According to PBEsol, the GeSiTc4(102) surface (No. 123) has a surface formation energy of 2.42 J/m^2.